We ran r²SCAN on a freestanding 1.19-nm-thick (111)-oriented thin film of Au (space group Fm$\bar{3}$m, #225) (5 atomic layers, with 6.8 F atoms/nm² adsorbed in an ordered layer on the top face, 300 K, current along [10-1], by projection on atomic spheres) and found that its share of the ballistic conductance (on the adsorbed F) is 3.4 %, its share of the ballistic conductance (layer 1 from the top) is 16.3 %, its share of the ballistic conductance (layer 2 from the top) is 19.3 %, its share of the ballistic conductance (layer 3 from the top) is 20.1 %, its share of the ballistic conductance (layer 4 from the top) is 20.2 % and its share of the ballistic conductance (layer 5 from the top) is 20.7 %.